1. V_O–2H complex near the a-Al2O3/bixbyite In2O3(001) interface, in bixbyite In2O3, 2.4 Å from interface 1: r2SCAN (remark: one site in one model; not checked against measurements) binding energy (positive if bound) relative to 2 separate atoms of interstitial H 7.3 Å into the bixbyite In2O3 (Fermi level at the CBM of bixbyite In2O3) 0.08 eV